DFT results

At the r²SCAN level, Zr2Co2Pb (No. 127) (NM calculation) shows a volume of 17.2 Å³ per atom.